DFT results

the reaction of ZrCl₄ with HBr to form ZrBrCl₃ and HCl in the gas phase was studied in ωB97X-D3(BJ), where its internuclear separation of the reacting Zr–Cl bond in the first reactant equals 2.31 Å, its Mayer bond order in reactant 1 of the Zr–Cl bond involved in the reaction equals 1.12, its net charge on the Zr atom in reactant 1 by Hirshfeld partitioning equals 0.63 e, its R_H–Br (reacting bond in reactant 2) equals 1.42 Å and its Mayer bond order of the second reactant's reacting hydrogen–bromine bond equals 0.99.

Within ωB97X-D3(BJ), the reactant complex of the gas-phase protolysis ZrCl4 + CH3CH(CH3)OH → Zr(CH3CH(CH3)O)Cl3 + HCl (singlet) is found to have a r(Zr–Cl) of the scissile bond of 2.37 Å, a Mayer bond order (MBO) of the Zr–Cl bond cleaved during the reaction of 0.97, a r(H–O) of the scissile bond of 0.97 Å, a Mayer bond order (MBO) of the H–O bond cleaved during the reaction of 0.94, a separation of the zirconium and oxygen atoms between which the reaction forms a bond of 2.28 Å and a Zr-O MBO (bond formed on reaction) of 0.29.